BaMo3Se3 in P6_3/m, neutral V_Ba, Ba-rich conditions; DFT (r2SCAN); ΔE_f 2.26 eV
orthorhombic La4310 in Cmce, neutral V_O, 8f (0, 0.07, 0.94), under oxygen-rich growth conditions; r2SCAN+U; ΔE_f 2.04 eV
ordered Mg0.5Zn0.5Se in I-42d, neutral V_Mg, Mg-rich conditions; r2SCAN+rVV10; ΔE_f 5.42 eV
telluronevskite (Bi3TeSe2) in P-3m1, neutral V_Te, Te-rich conditions; r2SCAN+rVV10; ΔE_f 2.03 eV
rubidium hexafluorotitanate in P6_3mc, neutral V_Ti, Ti-rich conditions; DFT (r2SCAN); ΔE_f 19.91 eV
Ba2YMoO6 in P-1, neutral V_O, 2i, frac. coords. 0.24 0.72 1.0, μ_O at the O-rich limit; r2SCAN+U; ΔE_f 4.77 eV
alpha-molybdenum digermanide, neutral V_Mo, Mo-rich conditions; DFT (r2SCAN); ΔE_f 2.79 eV
breyite (calcium metasilicate) in P-1, neutral V_Ca, 2i, frac. coords. 0.41 0.77 0.35, μ_Ca at the Ca-rich limit; DFT (r2SCAN); ΔE_f 10.72 eV